* Si(100)-(2×1) with two F atoms per dimer, one at each end, Si atom (in H8NSi3; bonded to 2 H and N, and to F of the surface) of reacted trisilylamine (split into FH8NSi3 (with F from the slab, with no bond to the surface) and H (on Si)), adsorption density 0.85 nm⁻²: HSE06 ΔSCF on r²SCAN+rVV10 geometries (remark: its lab check passed, but had no case like this; other products may be lower) core-level Si 2p3/2 binding energy (from the vacuum level of the adsorbate-free surface, calibrated to one measured line) 107.76 eV, core-level Si 2p3/2 binding-energy shift (relative to the substrate's own line) 2.04 eV